Calculated properties

## ZnPuF₆·3H₂O (#15)
HSE06 results
theoretical bandgap: 3.97 eV

## Ba3 Fe1 O5 (#69)
r2SCAN+U results
theoretical bandgap: 0.00 eV